Calculated properties

Calculations on substitutional gold on the tin site (Au(Sn)) in rutile tin dioxide (charge +1, atom: O with 1 Au at 2.02 Å and 2 Sn at 2.09 to 2.11 Å, 2.0 Å from the defect) with r²SCAN ΔSCF (remark: such values missed their lab check) yield a core-level O 1s binding-energy shift (relative to the perfect crystal) of 0.66 eV, an initial-state part of the O 1s shift (relative to the perfect crystal) of 1.18 eV and a final-state (screening) part of the O 1s shift (relative to the perfect crystal) of -0.52 eV.
Calculations on substitutional arsenic on the silicon site (As(Si)) in alpha-quartz silica (charge -1, atom: O with 1 Si at 1.57 Å and 1 As at 1.94 Å, 1.9 Å from the defect) with PBEsol ΔSCF on r²SCAN geometries (remark: such values missed their lab check) yield a core-level O 1s binding-energy shift (relative to the perfect crystal) of -3.12 eV.
Calculations on a random atom in amorphous In-Ga-Zn oxide (In:Ga:Zn = 5:1:6) (defect-free) with LAK ΔSCF on r²SCAN geometries (remark: not checked against measurements; a learned potential made the glass) yield a core-level O 1s binding-energy shift (relative to its element's mean in the defect-free film, mean over the 5 sites where it's bonded to 1 In and 3 Zn) of 0.14 eV, a core-level Zn 2p binding-energy shift (relative to its element's mean in the defect-free film, mean over 8 sites) of -0.06 eV, a core-level Zn 2p binding-energy shift (relative to its element's mean in the defect-free film, lowest of 8 sites) of -0.28 eV, a core-level Zn 2p binding-energy shift (relative to its element's mean in the defect-free film, highest of 8 sites) of 0.37 eV, a scatter (1σ) of the core-level Zn 2p binding-energy shift (over 8 sites) of 0.21 eV and a core-level Zn 2p binding-energy shift (relative to its element's mean in the defect-free film, mean over the 5 sites where it's bonded to 4 O) of -0.05 eV.
With r²SCAN ΔSCF on r²SCAN+rVV10 geometries, we obtain for an O atom (in C5H9O2; bonded to C, and to Zr of the surface; accepting an H bond from O; one of 2 alike) of reacted tBuCOOH (split into C5H9O2 (on Zr) and H (on O)) on hydroxylated monoclinic ZrO2(-111), with 4.5 bridging OH per nm² (coverage 0.75 per nm²) (remark: not checked against measurements; other products may be lower) a core-level O 1s binding-energy shift (relative to O bonded to C in gaseous tBuCOOH) of -1.35 eV, an initial-state part of the O 1s shift (relative to O bonded to C in gaseous tBuCOOH) of 0.40 eV and a final-state (screening) part of the O 1s shift (relative to O bonded to C in gaseous tBuCOOH) of -1.75 eV.
Calculations on an O atom (neighbours In at 2.03 Å (which has 5 O), In at 2.07 Å (6 O), In at 2.09 Å (5 O)) in amorphous 3:2:1 indium-gallium-zinc oxide (defect-free, melt-quenched sample 1) with HSE06 ΔSCF on r²SCAN geometries (remark: not checked against measurements; a learned potential made the glass) yield a core-level O 1s binding-energy shift (relative to its element's mean in the defect-free film) of -0.42 eV.
With r²SCAN ΔSCF, we obtain for an O atom (of a hydroxyl; neighbours Zn at 1.91 Å (which has 4 O), Zn at 2.00 Å (3 O); H at 0.979 Å; 0.98 Å from the defect) at interstitial H (charge -1; as a hydroxyl; nearest metals Zn at 2.5 Å, Zn at 2.6 Å, In at 2.6 Å, In at 2.8 Å and Ga at 2.8 Å) in amorphous 2:1:1 indium-gallium-zinc oxide (remark: a learned potential made the glass; metals trap two of the electrons, and in HSE06 such forms are almost never as stable as charge +1; includes a lasting rearrangement of the glass; without the cell's charged background, about 0.2 eV higher per unit of positive charge) a core-level O 1s binding-energy shift (relative to its element's mean in the defect-free film) of 0.13 eV.
With PBEsol ΔSCF on r²SCAN geometries, we obtain for an O atom (bonded to 3 Hf at 2.07 to 2.27 Å; 2.3 Å from the defect's centre; 4.7 Å into the monoclinic HfO2(010) from the electrode's outer plane) at an O vacancy (4.3 Å into the monoclinic HfO2(010) from the electrode's outer plane) in a stack of monoclinic HfO2(010) sandwiched between TiN(001) electrodes with an excess of 3.7 O atoms/nm² (remark: atoms' shifts narrowly missed their lab check; one small model of the interface; includes a wider rearrangement of the stack) a core-level O 1s binding-energy shift (relative to the same atom without the defect) of -0.04 eV, an initial-state part of the O 1s shift (relative to the same atom without the defect) of 0.11 eV and a final-state (screening) part of the O 1s shift (relative to the same atom without the defect) of -0.15 eV.
Calculations on an O atom (of a hydroxyl; neighbours Ga at 1.94 Å (which has 4 O), Zn at 2.05 Å (4 O), Zn at 2.21 Å (5 O); H at 0.998 Å; 1.0 Å from the defect) at interstitial H (charge +1; as a hydroxyl; nearest metals Ga at 2.4 Å, Zn at 2.5 Å, Zn at 2.6 Å, Zn at 2.8 Å and Ga at 2.9 Å) in amorphous 1:1:2 indium-gallium-zinc oxide with r²SCAN ΔSCF (remark: a learned potential made the glass; without the cell's charged background, about 0.2 eV higher per unit of positive charge) yield a core-level O 1s binding-energy shift (relative to its element's mean in the defect-free film) of 1.79 eV.
Calculations on a hydrogen–oxygen defect pair (H(i)–O(i)) in alpha-aluminum oxide (charge -1, atom: O with 1 H at 0.99 Å, 3 Al at 1.88 to 1.92 Å and 3 O at 2.08 to 2.32 Å, 1.0 Å from the defect) with HSE06 ΔSCF on r²SCAN geometries (remark: such values missed their lab check) yield a core-level O 1s binding-energy shift (relative to the perfect crystal) of -0.11 eV.
With r²SCAN ΔSCF, we obtain for an O atom (bonded to 4 Hf at 2.08 to 2.17 Å; 4.1 Å into the monoclinic HfO2(010) from the electrode's outer plane) in a stack of monoclinic HfO2(010) between Mo(110) electrodes (remark: atoms' shifts narrowly missed their lab check; one small model of the interface; the shift's zero is unsure by a few tenths of an eV) a core-level O 1s binding-energy shift (relative to the mean line 3 to 5.5 Å from the metal in the monoclinic HfO2(010)) of 0.39 eV.
Calculations on an O atom (bonded to Ru, and to Zn of the surface) of intact adsorbed RuO4 on pristine am-InGaZnO4 surface (surface coverage 0.86 nm⁻²) with HSE06 ΔSCF on r²SCAN+rVV10 geometries (remark: not checked against measurements; one small patch, and a learned potential made the glass; less sure, as electrons probably drifted into a level that the hole pulls down) yield a core-level O 1s binding-energy shift (relative to O bonded to Ru in gaseous RuO4) of -2.27 eV.
Calculations on an O atom (bonded to H and C, and to Ta of the surface) of intact adsorbed acetic acid on clean (100) facet of the cubic polymorph of TaN (distorted structure) (surface coverage 0.65 nm⁻²) with PBEsol ΔSCF on r²SCAN+rVV10 geometries (remark: not checked against measurements; the thin slab distorts; the surface is metastable, as it has a lower form; the slab is probably too thin, so it may be 0.4 eV off; at best metastable, as a reacted form is lower) yield a core-level O 1s binding-energy shift (relative to O bonded to H and C in gaseous AcOH, after adding the adsorbate-free surface's work function) of -3.07 eV.